β-Si3N4(0001) surface terminated with 6.0 NH2 and 6.0 NH per nm², band of the antisymmetric Mo-F stretch of F bonded to Mo (2 modes per cell) at the reacting site after the step N-MoF5* + N2H4 → N-MoF4(NHNH2)* + HF (earlier: MoF6 binds at N-H and loses F as HF; one surface proton had also moved), 1.5 nm² supercell by rev-vdW-DF2 (remark: not checked against measurements; the product may have lower forms; less sure, as it couples to atoms that were held) -> per-cell infrared absorption intensity for light polarized normal to the surface 91 km/mol
otherwise H-passivated (110) surface of Si, band of the scissor of SiH2 bonded to two Si (one mode per cell) at the reacting site before the step Si2H5* → SiH* + SiH4(g) (at two bonded surface atoms (Si-Si2H5 and Si-H)), 1.3 nm² supercell by r²SCAN+rVV10 (remark: not checked against measurements; this method's intensities are noisy on Si and Ge, and weak ones by twofold or more) -> per-cell infrared absorption intensity for light polarized normal to the surface 8.7 km/mol
2×1-reconstructed (100) face of germanium with one hydrogen atom chemisorbed on every dimer atom, band of the umbrella of CH3 bonded to N (2 modes per cell) at the reacting site after the step Ge-H* + SiMe3(NMe2) → Ge-NMe2* + SiHMe3, 1.3 nm² supercell by rev-vdW-DF2 (remark: not checked against measurements; the product may have lower forms) -> per-cell infrared absorption intensity for light polarized normal to the surface 3.4 km/mol
amorphous SiO2 surface with 4.1 OH groups per nm², band of the bend of OH bonded to Si (mixed with the Si-O stretch of OH bonded to Si; motion of the slab's own bonds; the 4th highest in wavenumber of 4 such; one mode per cell) at the reacting site before the step O-H* + SiMe3(NMe2) → O-SiMe2(NMe2)* + CH4, 1.5 nm² supercell by PBEsol (remark: not checked against measurements; one small patch, and a learned potential made the glass; less sure, as it couples to atoms that were held; rough, from few k-points) -> IR intensity per cell summed over both in-plane directions 360 km/mol
hydroxylated (-111) surface of monoclinic HfO2 with 2.3 terminal OH/nm² and 2.3 bridging OH/nm², band of the bend of OH bonded to two Hf (the higher in wavenumber of 2 such; one mode per cell) at the reacting site before the step OH* + CF3COOH → O2CCF3* + H2O, 1.3 nm² supercell by r²SCAN+rVV10 (remark: not checked against measurements) -> per-cell infrared absorption intensity for light polarized normal to the surface 0.4 km/mol